Computed values

Hf₆CoBi₂ in P-62m by r2SCAN meta-GGA → V_zz(Co) 6.56 ×10²¹ V/m², η of the EFG at Co 0.00, absolute value of eQV_zz/h at the cobalt nucleus 66.6 MHz, highest Co NQR frequency 14.3 MHz, V_zz(Bi) -4.75 ×10²¹ V/m², η of the EFG at Bi 0.00
C₅H₃AgBrNO₃S in C2/c by r2SCAN with spin–orbit coupling → r2SCAN band gap with spin-orbit coupling 2.57 eV